Computed values

At the rev-vdW-DF2 level, an ordered monolayer of the phosphonic acid C12H11O3P (R-PO(OH)2 → RPO3H* + ½ H2, R = biphenyl-4-yl) on bare (111)-oriented nickel surface (molecular coverage 3.85 nm⁻², 2 per periodic cell) (remark: not checked against measurements) shows an average reaction energy per adsorbate (uncoated surface and gas as reference, negative = favourable) of -2.14 eV, an areal reaction energy ΔE/A (uncoated surface and gas as reference, ΔE < 0 favorable) of -8.2 eV/nm² and a work function of the unfunctionalized surface of 5.37 eV.

At the r²SCAN+rVV10 level, rutile TiO2 with 2 Sc for Ti and 1 O vacancy in 8 formula units (lowest arrangement found, (101) film clamped to the lattice of SnO2, space group P1, the ideal rutile cell's axes) (remark: not checked against measurements; the film keeps a shear from its dopants' order) shows an a of 4.729 Å, a unit-cell dimension b of 4.750 Å and a c-axis lattice constant of 3.037 Å.

At the r²SCAN level, Ge on C's site next to interstitial H in C [Fd-3m] (charge +1, C1 symmetry, atom: the defect's H, with 2 C as neighbours) shows an angle between two H–C bonds at the central hydrogen atom of 143 °.

According to ωB97M-V/SMD//B3LYP-D4, the transition state in the aqueous oxidation of the Ge-Si bond of GeH(SiH3)2-SiH3 (a cluster model of SiGe) by peracetic acid (3 further explicit waters, etchant at 1 mol/L, one-step oxidation; at this point: Ge-O forms, Si-O forms, Ge-Si breaks, O-O breaks and 4 H transfers) has a Ge(central)–Si(leaving) Wiberg index of 0.73, an intrinsic atomic orbital partial charge on the central germanium atom of -0.16 e, a net atomic charge of the leaving Si from IAO population analysis of 0.67 e and a Ge-O Wiberg bond order (forming bond) of 0.14.

According to r²SCAN-D4//ωB97X-D3(BJ), the gas-phase dissociative ionization e⁻ + Pt(OH)(hfac) → Pt(hfac)⁺ + OH + 2 e⁻ (hfac: hexafluoroacetylacetonato) (remark: not checked against measurements) has a thermodynamic threshold (T = 0 K) of 11.60 eV.

According to RPBE on r²SCAN geometries, hafnium replacing niobium (Hf_Nb) in Nb₄N₃ [I4/mmm, tetragonal] (most favorable crystallographically distinct site, rich conditions limited only by the pure elements or spontaneous vacancies, no other intermetallics or compounds included) (remark: not checked against measurements) has a defect formation energy of dissolved Hf, Nb-rich chemical potentials, bulk Hf reference of -1.07 eV and a defect formation energy of dissolved Hf, N-rich chemical potentials, bulk Hf reference of -2.44 eV.

According to G0W0@ωB97X-D3(BJ)//ωB97X-D3(BJ), gaseous SnCp(OH) (name: (cyclopentadienyl)(hydroxo)tin) has an ionization energy of occupied level 1, counted from the highest, degenerate levels grouped of 8.7 eV.

According to optB88-vdW//rev-vdW-DF2, the surface reaction SiCl₄* → SiCl₃* + Cl* over Si-terminated NbSi₂(101̄2) with a preadsorbed Cl density of 9.1 per nm² (surface cell area 1.53 nm²) (remark: the same calculation in rev-vdW-DF2 missed its lab check on clean surfaces' barriers; the surface itself rearranges; the layer rearranges into a lower form than its reference; the layer has a lower arrangement that the search missed; the barrier may be too high, as the path starts above the reactants' lowest state; counts from the reactant's rearranged layer; the top may be too high, as its layer is in a higher form than the reactant's; the search may have missed a lower arrangement of the layer; may include a further rebuilding of the surface; the barrier may be too low, as DFT didn't follow the whole path) has an Ea from the adsorbed reactant of 2.15 eV.

According to transition-state theory on rev-vdW-DF2//r²SCAN+rVV10, the reaction O-SiH2(NHtBu)* + O3 → O-SiH(NHtBu)(OOOH)* (oxidant's insertion; following O-H* + SiH2(NHtBu)2 → O-SiH2(NHtBu)* + tBuNH2; the grafted Si is bonded to one O of the surface) on α-cristobalite SiO₂(101) with single silanols (one OH per surface Si) at 4.9 per nm² (1.63 nm² surface cell) (remark: not checked against measurements; one determinant describes ozone poorly) has a log10 of the gas-surface reaction rate in s⁻¹ per free site at a reactant gas pressure of 1 Torr and 100 °C of 4.7, a log10 of the gas-surface reaction rate in s⁻¹ per free site at a reactant gas pressure of 1 Torr and 200 °C of 4.1, a log10 of the gas-surface reaction rate in s⁻¹ per free site at a reactant gas pressure of 1 Torr and 300 °C of 3.7 and a log10 of the gas-surface reaction rate in s⁻¹ per free site at a reactant gas pressure of 1 Torr and 400 °C of 3.5.

According to r²SCAN, Cl substituting for Si at the coincidence interface of B20 CoSi(001) with TiN(001) (solute coverage 1 atom per 0.77 nm², 4:9 coincidence cell, 0° rotation, TiN strained -2.4% and -2.4%) (remark: not checked against measurements; an idealized interface, with no sites tried inside the TiN; r2SCAN probably overstates its magnetism; the host has moments that may be an artifact; the interface was relaxed in a higher electronic state) has a min E_seg vs. substitutional solute in bulk CoSi (E_seg < 0: segregation favored) of -3.22 eV.

According to r²SCAN, an O atom (bonded to 4 In; 2.80 Å from the defect) at an O vacancy (charge +2; the missing O was bonded to 3 In and 1 Ga; nearest metals In at 2.3 Å, Ga at 2.4 Å, In at 2.5 Å, In at 3.2 Å and Ga at 3.5 Å) in a-InGaO (In:Ga = 2:1) (remark: not checked against measurements; a learned potential made the glass; without the cell's charged background, about 0.2 eV higher per unit of positive charge; with the core hole its sign may differ) has an O 1s binding energy shift in the initial-state approximation, relative to the O mean in the pristine film of 0.29 eV and an initial-state oxygen 1s core-electron binding energy minus that of the same atom without the defect of 0.17 eV.

At the ωB97M-V//r²SCAN+rVV10 level, the etch step *Hf + *OH + HF(g) + NH3(g) → *Hf-F + H2O(g) + NH3(g) (HF turning OH into H2O, with NH3 as the proton's relay) on hydroxyl-terminated monoclinic-phase HfO₂(001) carrying 7.6 bridging OH groups per nm² (1.06 nm² surface cell) (remark: not checked against measurements; a barrierless path may exist; a better way to the gas may need less; a higher saddle may lie on the way; the saddle covers only a later part of the step) shows an overall activation barrier including product desorption (maximum energy increase from any state to a subsequent one) of 2.42 eV.

According to TASK, In on Si's site near the interface of amorphous SiO2 on amorphous InGaZnO4 (1.4 Å into the amorphous SiO2 from interface 1, at a site bonded to 4 O) (remark: one site in one model; shallow levels aren't counted) has a stable charge q between the valence and conduction band edges of a-InGaZnO₄ of -1 e.

According to PBEsol on r²SCAN geometries, cobalt diffusing by the vacancy mechanism in ruthenium monosilicide [Pm3̄m, cubic] (replacing ruthenium, with a ruthenium-site vacancy as its partner) (remark: not checked against measurements; an upper bound; activation energies built on it missed their lab check) has an activation energy for migration in three dimensions of 3.82 eV and a peak energy of the highest impurity–vacancy exchange step, measured from the most strongly bound impurity–vacancy pair of 2.99 eV.

At the PBEsol on r²SCAN+rVV10 geometries level, a t-ZrO₂ (112) slab in vacuum (P42/nmc, 8 cation layers) (top and bottom surfaces each with 1 NH₃ added per 37 Å², Miller indices of the 3.6 × 3.6 × 5.2 Å cell) (remark: not checked against measurements; the bare film is only metastable; it may have no barrier to the lower form; only metastable) shows an average adsorption energy E_ads per NH₃ molecule, referenced to the clean slab (negative if favourable) of -1.388 eV.

According to HSE06-D3(BJ)//r²SCAN+rVV10, the reaction NH2* + MeOH → OMe* + NH3 (surface group's replacement) on amorphous Si2N2O with 1.7 NH2, 3.4 OH and 3.4 NH per nm² (1.18 nm² cell) (remark: not checked against measurements; a more strongly bound state lies off this path; one patch of a glass that a learned potential made; the gas binds more strongly elsewhere, from where a barrier would be higher) has an energy change on reactant adsorption (adsorbed minus separated) of -0.78 eV.

According to harmonic transition-state theory on optB88-vdW//rev-vdW-DF2, Cp ligand loss from Al(CH₃CH(CH₂)CH₃)2(Cp)* to give Al(CH₃CH(CH₂)CH₃)2* and adsorbed Cp on the Al/Co-terminated (110) surface of CoAl (remark: the same calculation in rev-vdW-DF2 missed its lab check on barriers; an adsorbate's ring lies on the surface, and has nearly left its metal; the barrier may be too low, as DFT didn't follow the whole path) has a log10(kf/s⁻¹) at 200 °C of 7.8, a log10(kf/s⁻¹) at 300 °C of 8.9 and a log10(kf/s⁻¹) at 400 °C of 9.6.

According to r²SCAN, a Si vacancy with added H near the interface of nitrided SiO2 on 4H-SiC(11-20) (2.2 Å deep in the 4H-SiC, measured from interface 1) (remark: one site in one model; one charge is only metastable; the passivant doesn't stay bonded at the defect; the defect moves or rebonds away from this site; includes a wider rearrangement of the stack; its depth differs with its charge; a broken-symmetry spin state; the same calculation in HSE06 missed its lab check) has a (+1/0) charge transition level above the VBM of 4H-SiC of -0.09 eV.

According to DD-PBE0 on HSE06 geometries, vanadium replacing silicon in β-trisilicon tetranitride [P6₃/m, hexagonal] (charge -1, spin 1, about Cs symmetry, nucleus: Si with 4 N at 1.68 to 1.75 Å, 2.95 Å from the atom with the most spin) (remark: the isotropic part lacks core polarization) has a ²⁹Si isotropic hyperfine coupling constant of -12.2 MHz and a ²⁹Si anisotropic hyperfine parameter b (with A∥ = a + 2b) of -0.79 MHz.

At the r²SCAN+rVV10 level, Y-doped antipolar orthorhombic Pbca HfO₂ with 12.5% Y on the cation sites and 3.12% charge-compensating O vacancies on the O sites (epitaxially strained to the (001) plane of the polar phase at +2% biaxial strain, in its own lowest-energy orientation, single Hf₂₈Y₄O₆₂ SQS) shows an average Bader charge per Y atom of 2.25 e, an average Bader charge per Hf atom of 2.72 e and an average Bader charge per O atom of -1.38 e.

According to r²SCAN ΔSCF on r²SCAN+rVV10 geometries, an N atom (bonded to 2 C and Al; accepting an H bond from O; one of 3 alike) of intact adsorbed Al(NMe2)3 on hydroxylated α-Al2O3(0001), with 15.3 bridging OH per nm² (coverage 0.73 per nm²) (remark: its lab check passed, but had no case like this) has a N 1s core ionization energy (relative to the vacuum level of the surface with no adsorbate, calibrated using one experimental peak) of 401.71 eV.

According to RPBE//r²SCAN+rVV10, the reaction Cl(g) → Cl(surface) on initially bare Si0.5Ge0.5(100), with buckled dimers (p(2×2)), after adsorbing 1.6 Cl per nm² (1.23 nm² cell) (remark: r2SCAN+rVV10 missed its lab check on metals; one random arrangement of the alloy) has a mean ΔE_rxn from zero up to this coverage of -3.40 eV.

At the HSE06 level, rhodium replacing titanium (Rh_Ti) in tetragonal strontium titanium oxide (charge +1, spin 1, about C1 symmetry, nucleus: Sr with 12 O at 2.66 to 2.86 Å, 3.38 Å from the atom with the most spin) (remark: some of the distortion may be the host's own) shows a ⁸⁷Sr quadrupolar coupling constant CQ of 6.51 MHz, a quadrupole asymmetry parameter of 0.84, a spin density integrated over the atom's Voronoi cell of 0.002 electrons and a p-orbital spin population in the atom's PAW sphere of 0.001 electrons.

According to LAK on r²SCAN geometries, C-doped GaAlAs₂ (P-4m2, 1.56% of As sites substituted, 3.4×10²⁰ cm⁻³) (ordered alloy, periodically repeated neutral dopants, lattice constants fixed at the undoped r2SCAN values, no SOC) (remark: not checked against measurements) has a valence band maximum minus Fermi energy for the pristine crystal with an equal number of holes in the rigid-band picture of 0.120 eV and a N(EF) of the undoped host with rigid bands at the same hole concentration of 4.6e+21 per eV per cm³.